First-principles data

PBE+D3(BJ) predicts that ordered ZrSSe<sub>0.5</sub>Te<sub>0.5</sub> (Pm) (lattice fixed to that of Mo<sub>2</sub>S<sub>2</sub>SeTe) has a density of states within about 0.4 eV of the Fermi level of 0.624 states/eV per atom.

r²SCAN gives ordered Nb<sub>0.25</sub>Ta<sub>0.75</sub>O<sub>2</sub> (Cm) a density of states within about 0.4 eV of the Fermi level of 0.283 states/eV per atom.

PBE+D3(BJ) gives niobium tungsten tantalum selenide (NbWTa<sub>2</sub>Se<sub>8</sub>) (P3m1) (pressure: 6 GPa) a density of states within about 0.4 eV of the Fermi level of 0.523 states/eV per atom.

r²SCAN gives lithium copper zirconium sulfide (LiCuZr<sub>4</sub>S<sub>8</sub>) (F-43m) (remark: doubtful) a density of states within about 0.4 eV of the Fermi level of 0.376 states/eV per atom.

DFT-LDA gives Fe3O4 (Fd-3m) a density of states within about 0.4 eV of the Fermi level of 0.941 states/eV per atom, a spin polarisation near the Fermi level of -83.08 % and a largest spin moment on one atom of 3.256 μB. Measurements on it find an ordered moment of 3.6 μB (single crystal, for Fe, 298 K, B (octahedral) site, possibly 1.2% Ti, room temperature uncertain).

GGA-PBEsol gives ScTaAg2Ga2 (Pmc21) a density of states within about 0.4 eV of the Fermi level of 0.404 states/eV per atom.

DFT-LDA gives ReTiS<sub>2</sub>Se<sub>2</sub> (Pm) (-1% (001) biaxial strain) a density of states within about 0.4 eV of the Fermi level of 0.466 states/eV per atom.

GGA-PBEsol gives NiAs (Cmc21) a density of states within about 0.4 eV of the Fermi level of 0.543 states/eV per atom.